When C11b-WSi2 (103)[010] STGB with interstitial B (one solute per 1.00 nm² of boundary area) is calculated with DFT (r2SCAN) (remark: not checked against measurements), the segregation energy from an interstitial site in bulk WSi2 (negative if bound) (most stable site) is -1.84 eV.